Simulation summary

Formula, Space group, System, Method, Result
TiV47Ga15BC16, Pmm2, no spin, DFT (r2SCAN), ΔH_f -0.5 eV/atom
ZnGeF₆ (zinc hexafluorogermanate), #148, -, r2SCAN+rVV10, ρ 4.61 g/cm³; E_hull (compound itself excluded from the hull) -100 meV/atom; cohesion energy 4.08 eV/atom
TiGa₂KSbO₈, #84, -, hybrid DFT (HSE06), calculated minimum direct band gap 4.05 eV
MgLi₂GeS₄, #82, -, DFT (r2SCAN), hole self-trapping energy 0.36 eV; hole polaron level above the VBM 1.28 eV